triclinic S5SbSe [#1] was studied in r2SCAN+rVV10, where its bulk modulus B_0 equals 9 GPa.
Within r2SCAN+rVV10, triclinic CuC3H6S3I [#2] is found to have a bulk modulus B_0 of 14 GPa.
orthorhombic CaLaPtRh [#38] was studied in r²SCAN, where its bulk modulus B_0 equals 76 GPa.
Within r²SCAN, orthorhombic Ca2Ni2Zn [#71] is found to have a bulk modulus B_0 of 65 GPa.
Within r²SCAN, cubic MnNiRuSn [#216] is found to have a bulk modulus B_0 of 177 GPa.
Within r²SCAN, orthorhombic Ca4Ge3Pt [#25] is found to have a bulk modulus B_0 of 52 GPa.
Within r2SCAN+rVV10, cubic Li3PSe4 [#215] is found to have a bulk modulus B_0 of 10 GPa.
Within r²SCAN, hexagonal AuS2V [#194] is found to have a bulk modulus B_0 of 85 GPa.
KLi2(OH)3 [P21/m] was studied in r2SCAN+rVV10, where its bulk modulus B_0 equals 39 GPa.
ZrTi2N3 [Immm] was studied in r²SCAN, where its bulk modulus B_0 equals 275 GPa.
cubic ordered Sr0.5Ca0.5Al2 [#216] was studied in r²SCAN, where its bulk modulus B_0 equals 56 GPa.
Within r²SCAN, hexagonal As4MgPd6 [#187] is found to have a bulk modulus B_0 of 136 GPa.